Crystal & Symmetry & Method & Calculated VBM–CBM gap [eV] \\
\hline
MgF2·4H2O & C2/m & DD-RSH-CAM & 12.0 \\